First-principles data

- a-MoO3 surface (4.1 OH nm⁻²) representing the native oxide of molybdenum, reaction O-H* + Mo(NtBu)2(NMe2)2 → O-Mo(NtBu)2(NMe2)* + HNMe2 (Mo(NtBu)2(NMe2)2 = bis(tert-butylimido)bis(dimethylamido)molybdenum), 1.46 nm² supercell, gas pressure 10 Pa: transition-state theory on optB88-vdW//r²SCAN+rVV10 (remark: not checked against measurements; an upper limit; one patch of a glass that a learned potential made) Arrhenius activation energy of desorption of the gaseous product (250 °C) 0.63 eV, log10 of the rate constant of desorption of the gaseous product in s⁻¹ (250 °C) 11.2
- amorphous Al2O3 with 7.2 OH/nm², reaction O-H* + Hf(MeCp)2Me(OMe) → O-Hf(MeCp)2(OMe)* + CH4 (Hf(MeCp)2Me(OMe) = methoxo(methyl)bis(methylcyclopentadienyl)hafnium), 2.22 nm² supercell, gas pressure 10 Pa: transition-state theory on r²SCAN+rVV10 (remark: not checked against measurements; one patch of a glass that a learned potential made; the slab has a lower form) Arrhenius activation energy of desorption of the gaseous product (250 °C) 0.16 eV, log10 of the prefactor of desorption of the gaseous product in s⁻¹ (250 °C) 13.6, log10 of the rate constant of desorption of the gaseous product in s⁻¹ (250 °C) 12.1
- amorphous Si3N4 film surface with NH2 and NH site densities of 4.3 and 4.3 nm⁻², respectively, reaction N-H* + Ru(EtCp)2 → N-Ru(EtCp)* + EtCpH (Ru(EtCp)2 = bis(ethylcyclopentadienyl)ruthenium) at a full inhibitor layer of acetic acid (bound by AcOH + NH2* → C2H3O2* + NH3; 4.3 per nm²), less one molecule per cell,, 1.16 nm² supercell, gas pressure 10 Pa: transition-state theory on optB88-vdW//r²SCAN+rVV10 (remark: not checked against measurements; its edge-sharing tetrahedra may be unusually reactive; one patch of a glass that a learned potential made; the separated products may be too high; the slab has a lower form; with estimated vibrations) Arrhenius activation energy of desorption of the gaseous product (250 °C) 1.29 eV, log10 of the rate constant of desorption of the gaseous product in s⁻¹ (250 °C) 5.9
- amorphous Ta2O5 with 4.7 OH per nm², reaction O-H* + Ru(EtCp)(NC4H4) → O-Ru(EtCp)* + pyrrole (Ru(EtCp)(NC4H4) = (ethylcyclopentadienyl)(pyrrolyl)ruthenium), 1.27 nm² cell, gas at 10 Pa: transition-state theory on optB88-vdW//r²SCAN+rVV10 (remark: not checked against measurements; one patch of a glass that a learned potential made; the slab has a lower form) Arrhenius activation energy of desorption of the gaseous product (250 °C) 0.99 eV, log10 of the rate constant of desorption of the gaseous product in s⁻¹ (250 °C) 7.8
- amorphous TiO2 with 4.1 OH/nm², reaction O-H* + Hf(MeCp)2Me2 → O-Hf(MeCp)2Me* + CH4 (Hf(MeCp)2Me2 = dimethylbis(methylcyclopentadienyl)hafnium), 1.46 nm² supercell, gas pressure 10 Pa: transition-state theory on HSE06-D3(BJ)//r²SCAN+rVV10 (remark: not checked against measurements; one patch of a glass that a learned potential made) Arrhenius activation energy of desorption of the gaseous product (250 °C) 0.22 eV, log10 of the rate constant of desorption of the gaseous product in s⁻¹ (250 °C) 10.8
- amorphous SiO2 with 4.1 OH per nm², reaction [C2H3O2]* + Mo(PhEt)2 → [C2H3O2]Mo(PhEt)* + PhEt (Mo(PhEt)2 = bis(ethylbenzene)molybdenum) at a full inhibitor layer of acetic acid (bound by AcOH + OH* → C2H3O2* + H2O; 3.4 per nm²), 1.45 nm² cell, gas at 10 Pa: transition-state theory on HSE06-D3(BJ)//r²SCAN+rVV10 (remark: not checked against measurements; one patch of a glass that a learned potential made; the separated products may be too high; the slab has a lower form; with estimated vibrations) Arrhenius activation energy of desorption of the gaseous product (250 °C) 0.46 eV, log10 of the rate constant of desorption of the gaseous product in s⁻¹ (250 °C) 11.8
- amorphous HfO2 with 6.7 OH/nm², reaction C4H10O3P* + H2O → BuPO3H2 + OH* at a full inhibitor layer of butylphosphonic acid (bound by BuPO3H2 + OH* → PC4H10O3* + H2O; 3.3 per nm²), 1.19 nm² supercell, gas pressure 10 Pa: transition-state theory on ωB97M-V//r²SCAN+rVV10 (remark: r2SCAN+rVV10 missed its lab check on layers' densities and losses; one patch of a glass that a learned potential made) Arrhenius activation energy of desorption of the gaseous product (250 °C) 2.34 eV, log10 of the rate constant of desorption of the gaseous product in s⁻¹ (250 °C) -1.2
- bare Ru(0001) slab, reaction C4H10N* + H2O → BuNH2 + OH* at a full inhibitor layer of butylamine (bound by BuNH2 → C4H10N* + ½ H2; 2.5 per nm²), 1.57 nm² supercell, gas pressure 10 Pa: transition-state theory on r²SCAN+rVV10 (remark: this method missed its lab check on layers' densities and losses) Arrhenius activation energy of desorption of the gaseous product (250 °C) 1.26 eV, log10 of the prefactor of desorption of the gaseous product in s⁻¹ (250 °C) 17.8, log10 of the rate constant of desorption of the gaseous product in s⁻¹ (250 °C) 5.6
- Cu2O(100) with 5.6 bridging OH per nm² (a model of copper's native oxide), reaction Mo(CO)6 → Mo(CO)5* + CO, 1.43 nm² cell, gas at 10 Pa: transition-state theory on r²SCAN+rVV10 (remark: not checked against measurements) Arrhenius activation energy of desorption of the gaseous product (250 °C) 0.44 eV, log10 of the prefactor of desorption of the gaseous product in s⁻¹ (250 °C) 16.4, log10 of the rate constant of desorption of the gaseous product in s⁻¹ (250 °C) 12.2
- (111)-oriented TiN terminated by a full monolayer of fluorine instead of the next plane of nitrogen, reaction F* + BuSH → SBu* + HF (BuSH = butanethiol), 0.93 nm² supercell, gas pressure 10 Pa: transition-state theory on rev-vdW-DF2//r²SCAN+rVV10 (remark: not checked against measurements) Arrhenius activation energy of desorption of the gaseous product (250 °C) 0.21 eV, log10 of the rate constant of desorption of the gaseous product in s⁻¹ (250 °C) 12.7
- bare W(110) slab, reaction C4H7O* + H2 → butanal + H* at a full inhibitor layer of butanal (bound by butanal → C4H7O* + ½ H2; 4.0 per nm²), 1.48 nm² supercell, gas pressure 10 Pa: transition-state theory on optB88-vdW//r²SCAN+rVV10 (remark: r2SCAN+rVV10 missed its lab check on layers' densities and losses) Arrhenius activation energy of desorption of the gaseous product (250 °C) 2.15 eV, log10 of the rate constant of desorption of the gaseous product in s⁻¹ (250 °C) -1.8
- hydroxylated monoclinic ZrO2(-111), with 4.5 bridging OH per nm², reaction OH* + EtOH → OEt* + H2O (EtOH = ethanol), 1.33 nm² cell, gas at 10 Pa: transition-state theory on HSE06-D3(BJ)//r²SCAN+rVV10 (remark: not checked against measurements; an upper limit) Arrhenius activation energy of desorption of the gaseous product (250 °C) 1.18 eV, log10 of the rate constant of desorption of the gaseous product in s⁻¹ (250 °C) 5.5